| Crystal | Space group | Case | Method | Remark | Result | measured |
|---|---|---|---|---|---|---|
| BN | P-6m2, #187 | two-dimensional structure, 3-layer-thick film | rev-vdW-DF2 | - | EA 1.57 eV | BN (cubic, F-43m): electron affinity = -0.3 eV |
| rock salt MnO(001) | Fm-3m, #225 | 4.3-Å-thick slab | optB88-vdW | not the ground state | WF 2.92 eV | - |
| CaMgRb2F6 | Fm-3m | - | HSE06@PBE | - | calculated max. energy gap near EF 8.927 eV; calculated ε(lowest unoccupied) − ε(highest occupied) 8.927 eV | - |
| K3Cl2Br(001) | Immm, #71 | 13.8-Å-thick slab | PBE0@PBE | - | IP 7.08 eV | - |
| Ru5Si3(100) | Pbam, #55 | 13.0-Å-thick slab | BLYP | doubtful: it includes the strain energy of another functional's geometry | E_surf 1.60 J/m² | - |
| HfSn2S6 | C2/m, #12 | As_S center (next to 3 Sn), substituted fraction x = 1/18 | PBE+D3(BJ) | doubtful | net spin magnetic moment per cell 0.093 μB; largest local magnetic moment (spin contribution) 0.017 μB | - |
| magnesite (MgCO3) | R-3c | neutral C interstitial, 30-atom cell, from the pure elements | DFT (r2SCAN) | doubtful: it includes the strain energy of another functional's geometry | E_form 5.76 eV | - |
| HfSn2Se6 | C2/m, #12 | - | HSE06@PBE | - | calculated energy gap 0.68 eV | - |